Computed values

- Ba$_2$Ga$_4$InMgZn$_2$ (C222, orthorhombic), (001)-plane biaxial strain: -1.5%, cell clamped out of plane: GGA-PBEsol E$_{strain}$ 4.083 meV/atom, average in-plane stress (σ$_{xx}$ + σ$_{yy}$)/2 (tensile > 0) -1.976 GPa
- ZrO2 (P42/nmc), +3% shear strain between [100] and [001]: rigid-ion Morse (force field) (remark: doubtful) E$_{strain}$ 3.438 meV/atom, shear component of the stress tensor 3.327 GPa
- D022 VPd3 (I4/mmm), -1% biaxial strain in the (001) plane: HISS (remark: doubtful) E$_{strain}$ 1.803 meV/atom, average in-plane stress (σ$_{xx}$ + σ$_{yy}$)/2 (tensile > 0) -1.984 GPa
- chalcopyrite AgAlTe$_2$, ε_[110] = +1.6%, uniaxial: r²SCAN E$_{strain}$ 1.131 meV/atom, uniaxial stress (tension positive) 0.736 GPa
- Cd$_3$Mg$_3$Se$_5$Te (P3m1, trigonal), ε_[0001] = -0.8%, uniaxial: MACE-MPA-0 (machine-learned potential) E$_{strain}$ 0.307 meV/atom, uniaxial stress (tension positive) -0.412 GPa
- LiO (P-62m, hexagonal), ε_[1-100] = +3%, uniaxial: PET-OMAD-S (machine-learned potential) E$_{strain}$ 3.100 meV/atom, uniaxial stress (tension positive) 4.055 GPa
- Bi$_2$O$_4$Sr (C2/m, monoclinic), ε_[001] = -1%, uniaxial: r²SCAN+rVV10 E$_{strain}$ 0.164 meV/atom, uniaxial stress (tension positive) -0.306 GPa
- AlNbO$_6$Sr$_2$ (I4/m, tetragonal), ε_[110] = +1.2%, uniaxial: r²SCAN (remark: doubtful) E$_{strain}$ 1.292 meV/atom, uniaxial stress (tension positive) 2.876 GPa
- β-HgS (F-43m), -1% uniaxial strain along [001]: BLYP E$_{strain}$ 0.197 meV/atom, uniaxial stress (tension positive) -0.204 GPa
- wurtzite ZnO (P63mc), +1% uniaxial strain along [1-100]: GGA-PBEsol E$_{strain}$ 0.425 meV/atom, uniaxial stress (tension positive) 1.166 GPa
- IMgSbSe$_2$ (C2/m, monoclinic), +1.6% [100] uniaxial strain, lateral dimensions fixed: MACE-MPA-0 (machine-learned potential) E$_{strain}$ 0.756 meV/atom, uniaxial stress (tension positive) 0.508 GPa
- AsGa$_2$Sb (Cm, monoclinic), ε_[100] = -3%, uniaxial: r²SCAN E$_{strain}$ 8.657 meV/atom, uniaxial stress (tension positive) -3.614 GPa
- P (P2/m, monoclinic), ε_[010] = +0.5%, uniaxial: rVV10 E$_{strain}$ 0.237 meV/atom, uniaxial stress (tension positive) 0.737 GPa
- InIrMgZr (F-43m, cubic), under biaxial strain of -1.5% in the (001) plane: optB88-vdW E$_{strain}$ 2.156 meV/atom, average in-plane stress (σ$_{xx}$ + σ$_{yy}$)/2 (tensile > 0) -1.239 GPa
- Zn2SSe (R3m), +1% biaxial strain in the (0001) plane: GGA-PBEsol E$_{strain}$ 1.288 meV/atom, average in-plane stress (σ$_{xx}$ + σ$_{yy}$)/2 (tensile > 0) 1.402 GPa
- K$_5$P$_2$Rb (P3m1, trigonal), under biaxial strain of +1.5% in the (0001) plane: PET-OMat-S+D3(BJ) (machine-learned potential) E$_{strain}$ 1.856 meV/atom, average in-plane stress (σ$_{xx}$ + σ$_{yy}$)/2 (tensile > 0) 0.554 GPa